First-principles data

formula; space group; method; remark; directional harmonic mean hole mass ⟨1/m_h*⟩⁻¹ [m₀]
ordered Sn0.25Si0.75O2; P-4; DFT (r2SCAN); doubtful; 4.789